Computed values

MoCo₂Cu in I4/mmm | LDA (VWN) | density of states within about 0.2 eV of the Fermi level: 0.634 states/eV per atom | mean Fermi velocity: 3.531 10⁵ m/s